{"formula": "ZrNbZn6", "sg": "Cmmm", "case": "P4/mmm order", "xc": "HISS", "calculated VBM–CBM gap [eV]": 0.00}
{"formula": "Ba₄Mg₃Cu", "sg": "P4/mmm", "xc": "GGA-PBEsol", "calculated VBM–CBM gap [eV]": 0.00}
{"formula": "CH₆F₆N₃Bi", "sg": "R3̄m", "xc": "r²SCAN+D3(BJ)", "calculated VBM–CBM gap [eV]": 1.14}
{"formula": "C₁₃H₆F₄O₄Te", "sg": "P2₁2₁2₁", "xc": "HSE06+D3(BJ)", "calculated VBM–CBM gap [eV]": 3.25}
{"formula": "ScZn₄As₂", "sg": "P4₂/mnm", "xc": "optPBE-vdW", "calculated VBM–CBM gap [eV]": 0.00}
{"formula": "Ga₂AlNSb₂", "sg": "P3m1", "xc": "HSEsol", "calculated VBM–CBM gap [eV]": 0.00}
{"formula": "Ag₂ZnSnS₄", "sg": "Fmm2", "xc": "TASK", "calculated VBM–CBM gap [eV]": 1.16}
{"formula": "Mg2ZrSiO6", "sg": "R3", "xc": "HSE", "calculated VBM–CBM gap [eV]": 6.37}
{"formula": "CrCu3", "sg": "Pmmn", "case": "+2% biaxial strain in the (001) plane, other dimensions held", "xc": "PBEsol+DMFT", "calculated VBM–CBM gap [eV]": 0.00}
{"formula": "MgZn5Se2Te4", "sg": "P3m1", "xc": "HSE", "calculated VBM–CBM gap [eV]": 1.66}
{"formula": "LaCoSn6", "sg": "P4/mmm", "xc": "HSE", "calculated VBM–CBM gap [eV]": 0.00}
{"formula": "B1 CdTe", "case": "+1.5% biaxial strain parallel to (111)", "xc": "LAK", "calculated VBM–CBM gap [eV]": 0.00, "lab value": "unstrained CdTe (phase not stated): band gap = 1.5 eV (bulk crystal)"}
{"formula": "TeSe₃O", "sg": "P1", "case": "1 GPa", "xc": "r²SCAN", "calculated VBM–CBM gap [eV]": 1.16}
{"formula": "Ga₆AsP₅", "sg": "C222", "case": "-1.6% uniaxial deformation along [010]", "xc": "GGA-PBEsol", "calculated VBM–CBM gap [eV]": 1.20}
{"formula": "CuGa2Te4", "sg": "P-42m", "xc": "rMS-RPBEl", "calculated VBM–CBM gap [eV]": 0.00}
{"formula": "PtNi", "sg": "Pmmn", "case": "+2% uniaxial deformation along [001], cell otherwise fixed", "xc": "GGA-PBEsol", "calculated VBM–CBM gap [eV]": 0.00, "lab value": "unstrained Pt0.5Ni0.5 (alloy, disordered fcc, Fm-3m): band gap = 0 eV (a metal, no gap)"}